Simulation summary

Ba3PbTa2O9 (barium lead tantalum oxide) [#164] by r²SCAN shifted to the HSE06 gap + SOC → photon energy hν at the 1 per micron onset of direct absorption 3.83 eV, calculated absorption edge offset above E_g 0.31 eV, photon energy hν at the 10 per micron onset of direct absorption 4.01 eV, direct absorption coefficient at 589 nm 0.00 per μm, ideal PCE at 0.5 μm absorber thickness (direct transitions only) 0.3 %
NaSn(HPO4)F [#62] by r²SCAN+rVV10 shifted to the HSE06 gap → photon energy hν at the 1 per micron onset of direct absorption 5.21 eV, calculated absorption edge offset above E_g 0.68 eV, photon energy hν at the 10 per micron onset of direct absorption 5.36 eV, direct absorption coefficient at 589 nm 0.00 per μm, ideal PCE at 0.5 μm absorber thickness (direct transitions only) 0.0 %